Simulation summary

r2SCAN run on amorphous InGaZnO4 (cooled at 3 K/ps), Ga atom (bonded to 4 O at 1.83 to 1.88 Å), defect-free, quenched sample 2 (remark: such values missed their lab check; a learned potential made the glass) finished: quadrupole coupling C_Q of ⁷¹Ga = 22.9 MHz, field-gradient asymmetry η = 0.16